DFT results

Y3Se2 (10-10) in R-3c, 7.9 Å film by HSEsol (remark: doubtful: it includes the strain energy of another functional's geometry) → surface energy 1.00 J/m²
HfNbCS in P-6m2, (11-20) surface, 8.3 Å film by PET-OMat-S (machine-learned potential) → surface energy 2.04 J/m²
GaInLa2 (110) in P4/mmm, 10.7 Å film by r2SCAN+rVV10+SOC → surface energy 1.01 J/m²
Al2Mn (010) in Fddd, 9.8 Å film by r2SCAN meta-GGA (remark: doubtful) → surface energy 1.56 J/m²
vacancy-ordered double perovskite cesium hexabromostannate(IV), (111) surface, 12.5 Å film by r2SCAN+D3(BJ) (remark: doubtful: it includes the strain energy of another functional's geometry) → surface energy 0.14 J/m²
AuCa6Sb2 (10-10) in P-62m, 7.1 Å film by r2SCAN meta-GGA → surface energy 0.61 J/m²
CoZr2Si (010) in Pmc2_1, 10.6 Å film by r2SCAN meta-GGA → surface energy 2.07 J/m²
Sc5SeS5 (010) in P-1, 5.5 Å film by PET-OMat-S (machine-learned potential) → surface energy 1.48 J/m²
TiGe (001) in Cmcm, 9.2 Å film by MACE-MPA-0 (machine-learned potential) → surface energy 1.59 J/m²
Sn6CuAu5 (10-10) in P-31m, 19.3 Å film by optPBE-vdW (remark: doubtful: it includes the strain energy of another functional's geometry) → surface energy 0.68 J/m²
La2Sb (101) in P4/nmm, 4.1 Å film by r2SCAN+SOC (remark: doubtful: it includes the strain energy of another functional's geometry) → surface energy 0.94 J/m²
NiTiGe (010) in Pnma, 5.6 Å film by r2SCAN meta-GGA → surface energy 2.37 J/m²
KCuH2 in C2/m, (110) surface, 16.6 Å film by DFT-LDA (remark: doubtful: it includes the strain energy of another functional's geometry) → surface energy 0.69 J/m²
GaReSi (110) in P4/nmm, 4.5 Å film by PET-OMat-S (machine-learned potential) → surface energy 1.79 J/m²
Ba2PN3 (110) in Cmcm, 10.9 Å film by PET-OMat-S (machine-learned potential) → surface energy 0.59 J/m²
barium metatitanate (100) in C2/m, 12.9 Å film by DFT (PBEsol) → surface energy 0.32 J/m²